HSE06 predicts that N vacancy close to the GaN(0001)/HfO2 interface (in GaN, 0.9 Å from interface 2 (GaN (000-1), N face, against HfO2), 3 Ga + 1 Hf neighbours) (remark: one site in one model) has a net spin moment, q = -1 of 0.00 μB and a shortest distance between Ga atoms on opposite sides of the vacancy, charge state -1 of 2.68 Å.
r2SCAN+rVV10 predicts that a surface Mo atom (bonded to H and 10 Mo, and to C of the adsorbate; level with the adsorbate-free surface's top heavy atom) beside intact adsorbed MgCp2 on adsorbate-free Mo (110) facet (θ = 0.89 nm⁻²) (remark: partly dissociated, with a bond stretched by over 18%) has an internuclear distance of the molybdenum-hydrogen bond of 1.96 Å, a shortest Mo-Mo bond distance of 2.62 Å, a Mo-Mo bond length (max) of 3.17 Å and an interatomic distance of the Mo-C bond (substrate to adsorbate) of 2.35 Å.
r2SCAN with semicore states gives an O atom (bonded to 3 Ga at 1.86 to 1.94 Å) (the lower in coupling of 2 such) in amorphous oxide of In and Ga in the atomic ratio 1:5 (quenched structure 7, no defects) (remark: such values missed their lab check; a learned potential made the glass) a C_Q (e²qQ/h) of ¹⁷O of 5.17 MHz.
LDA gives wurtzite ZnS with Mg on 25% of the cation sites (stress-free, one quasi-random Zn36Mg12S48 cell) (remark: not checked against measurements) a unit-cell parameter a of 3.797 Å and a c-axis lattice parameter of 6.207 Å.
r2SCAN+rVV10 gives the band of the wag of NH2 bonded to Si (the lower in wavenumber of 2 such; one mode per cell) at the reacting site after the step N-H* + MoO2Cl2 → N-MoO2Cl* + HCl on Si(100)-(2×1) surface made up of H–Si–Si–NH2 dimers with all NH2 groups on one side of the row (in-plane cell area of 1.2 nm²) (remark: the product may have lower forms) a harmonic vibrational wavenumber ν̃ of 474 cm-1.
ωB97X-D3(BJ) gives the pre-reaction complex of the gas-phase protolysis GeCl2(OH)2 + H2O → GeCl(OH)3 + HCl (in the singlet electronic state) a r(H–Cl) for the bond made in the reaction of 4.39 Å and a Mayer bond order of the new H–Cl bond made by the reaction of 0.00.
r2SCAN-D4/SMD//B3LYP-D4 with no outer waters and a literature proton hydration energy predicts that the single-electron reduction of the [WOCl2(OH)2(H2O)]⁻ anion to the [WCl2(OH)4]²⁻ dianion in aqueous solution (remark: the same calculation in ωB97M-V/SMD missed its lab check; the method's mean absolute error on like measurements is 0.26 V) has a standard potential E° vs. SHE of -1.51 V.
HISS predicts that H_i in a-InGaSnZnO (In:Ga:Sn:Zn = 2:1:1:2) (remark: a learned potential made the glass; not checked against measurements; only 9 of 18 sites gave a value; in r2SCAN it would probably ionise first at some sites; a larger cell would probably lower r2SCAN's barrier at most sites) has a standard deviation across sites of the minimum activation energy for a single hop of H from a metal to a hydroxyl, in the -1 charge state of 0.37 eV.
r2SCAN+rVV10//rev-vdW-DF2 gives Si3H8 adsorbed on the CH3O-precovered Si-terminated TaSi2(10-12) surface (7.9 CH3O/nm²) (in-plane cell area 1.53 nm²) (remark: the same calculation in rev-vdW-DF2 missed its lab check on clean surfaces; the surface itself rearranges; the layer rearranges into a lower form than its reference; an adsorbed state may be short-lived; it may split as it lands; the layer has a lower arrangement that the search missed; the search may have missed a lower arrangement of the layer; may include a further rebuilding of the surface; the clean surface was searched harder than the layer; it binds differently on the clean surface) an adsorption energy difference from the bare surface (positive if weaker) of 0.85 eV.
ωB97M-V/C-PCM//B3LYP-D4 predicts that the H3PO4-assisted Si-N hydrolysis step in aqueous etching of SiCN (modeled by the SiF3-NHSi(CH3)3 cluster) (with 3 extra explicit water molecules and 1 M etchant, via an associative route) (remark: this method missed its lab check) has an Int3 adduct free energy vs. free reactants (25 °C) of -34.0 kJ/mol, a G(TS4) − G(separated reactants), Si-O breaks, 2 H transfers, 25 °C of 33.1 kJ/mol, a G(INT4, adduct) − G(separated reactants) at 25 °C of 1.5 kJ/mol, a relative Gibbs energy of transition state 5 (Si–N scission, 25 °C, separated reactants = 0) of 17.1 kJ/mol and a Gibbs free energy of the product complex relative to the separated reactants at 25 °C of -51.6 kJ/mol.
DD-r2SCAN gives Ba on Hf's site next to interstitial H in monoclinic HfO2 (P21/c) (net spin 1 μB at charge 0 and 0 μB at charge -1, in a metastable form at charge -1) (remark: one charge is never the lowest (negative U); such values missed their lab check) a FWHM at 0 K of the luminescence from electron capture by a centre of charge 0 of 0.55 eV.
PBEsol gives a 3-atom manganese nucleus on the clean TiC(100) surface (unreacted with the surface) (remark: the same calculation in r2SCAN+rVV10 missed its lab check) a total energy difference, heaped or upright configuration minus flat-lying configuration of 1.29 eV.